First-principles data

## Zr2S (space group P-3m1), (11-20) surface, 10.6-Å-thick slab
r²SCAN results
E_vac − E_F: 3.28 eV

## copper chromium disulfide (CuCrS2) (space group R3m), (11-20) surface, 3.5-Å-thick slab
PBEsol results
E_surf: 0.56 J m-2

## Cd7S6Se (space group R3m), As-on-S substitution (AsS) (site 2 of 6), 1/18 substitution
PET-OMAD-S (machine-learned potential) results
substitution energy: 2.18 eV

## Fe4CoPdNi2 (space group I4mm), (100) surface, 9.0 Å film
PBEsol results
D(E) averaged from about 0.2 eV below to about 0.2 eV above E_F: 0.949 states/eV per atom
spin polarization near the Fermi level: -59.49 %
largest atomic spin magnetic moment: 2.966 μB

## Ti2PdS6 (space group P-1), nanosheet, 2 monolayers
HSE12 results
computed smallest valence-to-conduction band gap at the same k-point: 1.632 eV

## Mg3MnO4 (space group I4/mmm)
PBEsol+SOC results
remark: not the ground state
D(E) averaged from about 0.2 eV below to about 0.2 eV above E_F: 0.074 states/eV per atom
largest atomic spin magnetic moment: 4.383 μB
maximum magnitude of the site-projected orbital moment: 0.002 μB

## AgZnPS4 (space group I-4), Si-on-P substitution (SiP), 1/5 substitution
r²SCAN results
substitution energy: -0.43 eV

## Sc2ZrAlC (space group P4/mmm), P-on-C substitution (PC), 1/6 substitution
HSE06 results
substitution energy: 0.42 eV